Simulation summary

## AbbA BaC antiparallel bilayer of CdI2-type ZnBr2 on GaSe, sites labeled bottom to top, uppercase for anions and lowercase for cations, strained to the same lattice parameter
HSE06-D3(BJ) on r²SCAN+rVV10 geometries results
remark: not checked against measurements
out-of-plane potential difference (top minus bottom, in vacuum): 66.2 mV

## bilayer of H-MoSeTe (Se-Mo-Te from the bottom) in AbA BcB stacking, sites labeled bottom to top, uppercase for anions and lowercase for cations
HSE06-D3(BJ) on r²SCAN+rVV10 geometries results
remark: not checked against measurements
out-of-plane potential difference (top minus bottom, in vacuum): 1459.9 mV

## PtSSe (Se-Pt-S from the bottom) on HfS2 bilayer in AbC CbA stacking, sites labeled bottom to top, uppercase for anions and lowercase for cations, strained to the same lattice parameter
optB86b-vdW results
remark: not checked against measurements
out-of-plane potential difference (top minus bottom, in vacuum): -549.2 mV

## bilayer MoSSe with the S–S interface (Se–Mo–S/S–Mo–Se) and AbA BcB stacking, at 1 GPa vertical pressure, sites listed from the bottom up, capitals for anions
optB86b-vdW results
remark: not checked against measurements
out-of-plane potential difference (top minus bottom, in vacuum): -88.3 mV
rigid-layer shear mode frequency: 23.2 cm-1
rigid-layer breathing mode frequency: 39.2 cm-1
energy spacing between the highest and second-highest valence bands at K: 92 meV
difference in mean electrostatic potential at the atomic sites (upper layer minus lower): -86.1 mV